DFT results

LAK on r2SCAN geometries predicts that an O atom (bonded to 1 In and 2 Ga; 3.39 Å from the defect) at an O vacancy (charge +2; the missing O was bonded to 2 In and 2 Ga; nearest metals Ga at 2.0 Å, In at 2.4 Å, In at 3.0 Å, Ga at 3.1 Å and In at 3.3 Å) in amorphous In-Ga-O with In:Ga = 1:5 (remark: such values missed their lab check; a learned potential made the glass; includes a lasting rearrangement of the glass) has a ¹⁷O quadrupolar coupling constant C_Q of 5.31 MHz.
PBE0-D3(BJ)/SMD//B3LYP-D4 predicts that the aqueous cleavage of the Si-O bond of Si(OH)F2-OSiH3 (a cluster model of SiO2) by NH2O⁻ (3 further explicit waters, etchant at 1 mol/L, an alternative to the lowest path found, associative path) (remark: this method missed its lab check) has an activation free energy at 25 °C (largest rise from the reactants or any earlier minimum) of 84.5 kJ mol⁻¹.
HSE06 on r2SCAN geometries predicts that an O atom (bonded to 2 Ga and 2 Zn; 2.48 Å from the defect) at interstitial H (charge -1; as H on metal; nearest metals In at 2.1 Å, In at 2.1 Å, Zn at 2.7 Å, Ga at 2.7 Å and In at 2.7 Å) in InGaZnO<sub>4</sub> with an amorphous structure (remark: such values missed their lab check; a learned potential made the glass; usually not the lowest form at this charge) has a ¹⁷O quadrupolar coupling constant C_Q of -3.49 MHz.
ωB97M-V/SMD//B3LYP-D4 with no outer waters and a literature proton hydration energy gives the aqueous half-reaction [Cu(C2H3N)(H2O)5]²⁺ + e⁻ ⇌ [Cu(C2H3N)(H2O)3]⁺ + 2 H2O (ligand, in any protonation state: acetonitrile) (remark: this method missed its lab check; the method's mean absolute error on like measurements is 0.49 V) a standard electrode potential vs SHE of 0.96 V.
PBE0-D3(BJ) predicts that gaseous [AlMe2I]2 has a molecular dipole of 0.00 D, a highest occupied molecular orbital (HOMO) energy of -7.42 eV, a computed ΔE<sub>HOMO</sub>-LUMO of 6.91 eV, a zero-point energy (ZPE) of 382.2 kJ mol⁻¹, a S° at T = 298 K of 548 J/(mol K) and a calculated harmonic wavenumber of the strongest IR absorption band of 719 1/cm.
r2SCAN meta-GGA predicts that a freestanding 1.24 nm (111) film of NiSi<sub>2</sub> (nickel disilicide) [#225] (12-atomic-layer slab, both surfaces Si-terminated, unrelaxed spacing of 0.78 Å to the subsurface Ni layer, ordered O adlayer (8 atoms/nm²) on the top surface, T = 300 K, transport along [1-21]) (remark: not checked against measurements) has a ballistic conductance per unit width of 7.11 G₀/nm, a ballistic conductance per unit cross-sectional area of 0.443 ×10¹⁵ S/m², a ballistic conductance per unit area normalised by its bulk value of 0.775, a (σ/τ)/(σ/τ)_bulk at equal constant τ of 0.614 and a G<sub>bal</sub>/G<sub>bal</sub>,clean along the same crystal direction of 0.904.
r2SCAN+rVV10//rev-vdW-DF2 predicts that BHI2* dissociation to BI2* + H* at the (111) surface of copper (remark: not checked against measurements) has an energy change of the surface reaction, each species adsorbed on its own of -0.85 eV.
rev-vdW-DF2 gives Cu_n (n = 4) on a fluorinated α-Al<sub>2</sub>O<sub>3</sub>(0001) slab with 15.3 bridging F per nm² (adsorption only, no surface reaction) (remark: the same calculation in r2SCAN+rVV10 missed its lab check) an energy of the heaped or upright form less the flat-lying form of -0.05 eV.
PBE0-D3(BJ)//ωB97X-D3(BJ) gives the gas-phase dissociative ionization e⁻ + TiCl3(OiPr) → TiCl3 + OiPr⁺ (rearranged) + 2 e⁻ (remark: not checked against measurements) a thermochemical threshold at 0 K of 9.67 eV.
rev-vdW-DF2 gives an ordered monolayer of the thiol C8H18S (R-SH → RS* + ½ H2, R = octyl) on bare Ag(111) (4.63 molecules per nm², 1 per cell) (remark: this kind of calculation missed its lab check; without the metal adatoms that real thiolates bind; such changes were mostly too negative) a work function difference (coated minus uncoated) of -0.58 eV.
rev-vdW-DF2 + harmonic transition-state theory predicts that inward diffusion of N at the Mo(110) surface (the most weakly bound atom of an adsorbed layer of 5.3 N atoms/nm² (3 per cell), with the others left on the surface, from its most stable site up to 2.15 Å deep to that 2.15 to 4.3 Å deep) (remark: not checked against measurements) has a base-10 logarithm of the rate constant in s⁻¹ at 200 °C of -3.0, a base-10 logarithm of the rate constant in s⁻¹ at 300 °C of -0.2 and a base-10 logarithm of the rate constant in s⁻¹ at 400 °C of 1.8.
PBEsol on HSE06 geometries predicts that the point defect Co<sub>i</sub> in Si (elemental silicon) (charge +1, spin 1, about Td symmetry, nucleus: Si with 4 Si at 2.36 to 2.39 Å and 1 Co at 2.74 Å, 2.74 Å from the atom with the most spin, mean of 6 alike) (remark: the isotropic part lacks core polarization) has a Si-29 contact hyperfine constant of -6.53 MHz and an anisotropic ²⁹Si hyperfine constant b (A∥ = a + 2b) of -1.87 MHz.
DD-PBE0 on HSE06 geometries gives the point defect Ir<sub>Si</sub> in α-quartz silicon(IV) oxide [#154] (charge 0, spin 3/2, about C1 symmetry, nucleus: Si with 4 O at 1.61 to 1.62 Å, 3.19 Å from the atom with the most spin) (remark: the isotropic part lacks core polarization) a Si-29 contact hyperfine constant of -2.10 MHz and an anisotropic ²⁹Si hyperfine constant b (A∥ = a + 2b) of -0.73 MHz.
r2SCAN ΔSCF on r2SCAN+rVV10 geometries predicts that a Hf atom (in C12H33HfN4; bonded to 4 N, and to 2 O of the surface) of reacted Hf(NEtMe)4 (turned into C12H33HfN4 (with H from the slab, on O and Zr)) on hydroxylated monoclinic ZrO2(-111), with 4.5 bridging OH per nm² (coverage 0.75 per nm²) (remark: not checked against measurements; other products may be lower; less sure for a transition metal in a compound) has a Hf 4f7/2 XPS chemical shift vs. Hf bonded to 4 N in TEMAHf vapor of 0.56 eV, an initial-state part of the Hf 4f7/2 shift (relative to Hf bonded to 4 N in gaseous Hf(NEtMe)4) of 1.48 eV and a final-state (screening) part of the Hf 4f7/2 shift (relative to Hf bonded to 4 N in gaseous Hf(NEtMe)4) of -0.92 eV.
transition-state theory on optB88-vdW//r2SCAN+rVV10 predicts that the reaction Ru(tmm)(CO)3 → Ru(tmm)(CO)3* (between the inhibitors; Ru(tmm)(CO)3 = tricarbonyl(trimethylenemethane)ruthenium) at a full inhibitor layer of (dimethylamino)trimethylsilane (bound by SiMe3(NMe2) → SiC5H14N* + ½ H2; 1.9 per nm²) on clean Ru(0001) surface (1.57 nm² surface unit cell, gas-phase pressure of 10 Pa) (remark: not checked against measurements; from a constrained structure, not a true saddle; the inhibitors move aside, over an unknown barrier; the top may be a constrained point on the way into the layer; with estimated vibrations) has a log10 of the net rate per site in s⁻¹ at 150 °C, for this reaction in the absence of competing ones of -11.6, a log10 of the net rate per site in s⁻¹ at 250 °C, for this reaction in the absence of competing ones of -9.7 and a log10 of the net rate per site in s⁻¹ at 350 °C, for this reaction in the absence of competing ones of -8.4.
r2SCAN+rVV10 predicts that a free-standing (001) film of 8 cation layers cut from polar orthorhombic (Pca21) HfO2 (polar axis c, bare, faces named by its polarization as cut) (remark: not checked against measurements; the film left that phase as it relaxed, and what it became depends on the search) has a half the slab's total excess 2D stress along the 5.01 Å lattice vector (tensile positive) of 0.08 N/m, a surface excess stress per side of the slab, at right angles to the 5.01 Å cell axis (negative if compressive) of 4.77 N/m and a magnitude of the excess shear stress per face along the 5.01 Å cell edge of 5.62 N/m.
transition-state theory on ωB97M-V//r2SCAN+rVV10 gives the reaction O-H* + MoO2Cl2 → O-MoO2Cl* + HCl at a full inhibitor layer of acetic acid (bound by AcOH + OH* → C2H3O2* + H2O; 3.4 per nm²) on amorphous WO<sub>3</sub> surface bearing 4.1 OH groups per square nanometer, a model of the native oxide on W metal (1.46 nm² surface unit cell, gas-phase pressure of 10 Pa) (remark: not checked against measurements; an unconfirmed saddle; one patch of a glass that a learned potential made; with estimated vibrations) a log10 of the net rate per site in s⁻¹ at 250 °C, for this reaction in the absence of competing ones of -5.6, a log10 of the net rate per site in s⁻¹ at 400 °C, for this reaction in the absence of competing ones of -4.6 and a log10 of the net rate per site in s⁻¹ at 550 °C, for this reaction in the absence of competing ones of -3.8.
PBE0-D3(BJ)//ωB97X-D3(BJ) predicts that the negative-ion formation pathway Sr(OH) + e⁻ → OH⁻ + Sr in the gas phase (remark: not checked against measurements) has a thermochemical threshold at 0 K of 2.50 eV.
ωB97M-V//ωB97X-D3(BJ) gives dissociative electron attachment to gas-phase NH<sub>2</sub> yielding H⁻ and NH (remark: not checked against measurements) a thermochemical threshold at 0 K of 3.19 eV.
PBE0-D3(BJ) predicts that gaseous CoCp(CO)(PH3) has a shortest centre–ligand Co–C bond length of 1.707 angstrom, a longest center-to-ligand Co-C distance of 2.096 angstrom, a r(Co-P) between the central atom and the ligand of 2.092 angstrom, a partial charge on the central Co from IAO population analysis of 0.52 e and a QTAIM charge on the central Co of 0.43 e.
RPBE on r2SCAN geometries gives the point defect Cu<sub>Hf</sub> in HfC (hafnium(IV) carbide) [#225] (remark: not checked against measurements) a dissolution energy of Cu with elemental bulk Cu and Hf as reference states of 6.81 eV.
BEEF-vdW on rescaled rev-vdW-DF2 geometries gives the Sn_Nb defect 1.2 Å beneath the Si-terminated (10-12) surface of NbSi<sub>2</sub> (Sn does not stay on-site when relaxed) (remark: the same calculation in rev-vdW-DF2 missed its lab check on pure metals) a substitutional energy of Sn at the Nb site (reference states: crystalline α-Sn and Nb) of 1.72 eV and a segregation energy E<sub>seg</sub> with respect to the same type of site at a depth of 4.1 Å (negative if this site is favoured) of -3.01 eV.
HSE06 ΔSCF on r2SCAN geometries predicts that the C<sub>O</sub>–H<sub>i</sub> center in ordered Hf<sub>0.5</sub>Zr<sub>0.5</sub>O<sub>2</sub> [#7] (polar orthorhombic phase, Hf and Zr in alternate (001) planes, charge -3, on the O site with 2 Hf at 2.13 to 2.25 Å and 2 Zr at 2.13 to 2.26 Å, atom: O with 2 Hf at 2.05 to 2.30 Å, 2 Zr at 2.18 to 2.35 Å and 3 O at 2.47 to 2.52 Å, 2.2 Å from the defect) (remark: such values missed their lab check) has an O 1s BE shift referenced to the same crystallographic site in the pristine host of -0.57 eV and an O 1s core-level binding energy shift relative to the average over O sites in the perfect crystal of -0.81 eV.
DFT (PBEsol) predicts that diffusion of the Al vacancy along the coincidence interface of RuAl(110) with Si-terminated 3C-SiC(111) (matched at 13:20 surface cells, rotated by 16.1°, SiC strained by 0.8% and -1.3%) (remark: the same calculation in r2SCAN missed its lab check; an idealized interface) has a migration barrier along [001] of 2.79 eV and a migration barrier along [1-10] of 2.79 eV.